Simulation summary

Crystal, Space group, Functional, Result
AgBiF6Li2, "R3, rhombohedral", DFT (r2SCAN), hole mass (in the ab plane) 9.8 m_e; hole mass (along c) 43 m_e
AgMnO8P2, "C2/m, monoclinic", r²SCAN+U, "electrons per atom (filled shells, O 2p) 5.0; band centre from the valence band top (filled shells, O 2p) -3.46 eV"